Simulation summary

Q: What does PET-OMat-S (machine-learned potential) give for Sn substituting for Al (site 3 of 5) in AgAl4 (space group P-6m2) (1 in 32)?
A: The substitution energy is 0.54 eV.

Task: estimate the optB88-vdW result for Ge on the As site (Ge_As) in rhombohedral ordered In0.5Al0.5As0.5Sb0.5 (space group R3m, No. 160) (1 in every 7 substituted) (remark: doubtful: it includes the strain energy of another functional's geometry).
Answer: substitution energy 0.66 eV

Task: estimate the r2SCAN+rVV10 result for Sb on the S site (Sb_S) in monoclinic PdSSe (space group P2_1/c, No. 14) (1 in every 8 substituted).
Answer: substitution energy 0.19 eV

Task: estimate the DFT (r2SCAN) result for Ga on the Ge site (Ga_Ge) (next to 3 Ag and 6 Y) in trigonal AgGeY (space group P31m, No. 157) (1 in every 9 substituted) (remark: doubtful: it includes the strain energy of another functional's geometry).
Answer: substitution energy 0.65 eV

Task: estimate the DFT (LDA) result for Sn substituting for Ti in HfZrTiN3 (space group P3m1) (under +3% of biaxial strain in the (0001) plane, 1 in 4) (remark: doubtful: it includes the strain energy of another functional's geometry).
Answer: substitution energy 6.46 eV

Q: What does PET-OMat-S (machine-learned potential) give for Ca on the Na site (Ca_Na) in tetragonal LaNaO6Ti2 (space group I-42m, No. 121) (1 in every 4 substituted)?
A: The substitution energy is -2.57 eV.

Task: estimate the DFT (PBE) result for Sn on the Si site (Sn_Si) (next to 1 Co and 3 Ni) in orthorhombic CoNi3Si8 (space group Pmmm, No. 47) (1 in every 16 substituted).
Answer: substitution energy 1.41 eV

Task: estimate the DFT (LDA) result for P on the S site (P_S) (site 1 of 5) in monoclinic S5SeZn6 (space group Cm, No. 8) (1 in every 10 substituted) (remark: doubtful: it includes the strain energy of another functional's geometry).
Answer: substitution energy 2.47 eV

Q: What does PBE+D3 give for Sb substituting for Se (site 4 of 4) in Sn3S2Se4 (space group P3m1) (1 in 16) (remark: doubtful: it includes the strain energy of another functional's geometry)?
A: The substitution energy is 1.43 eV.

Q: What does RPBE give for I substituting for Se in MgZnSSe (space group Pmm2) (1 in 8) (remark: doubtful: it includes the strain energy of another functional's geometry)?
A: The substitution energy is 1.92 eV.

Q: What does DFT (PBE) give for In on the Sn site (In_Sn) in rhombohedral Au5Sn (space group R32, No. 155) (1 in every 4 substituted) (remark: doubtful)?
A: The substitution energy is -0.14 eV.

Q: What does rev-vdW-DF2 give for As on the S site (As_S) in trigonal ordered W0.5Mo0.5S0.5Te1.5 (space group P3m1, No. 156) (1 in every 4 substituted)?
A: The substitution energy is 1.47 eV.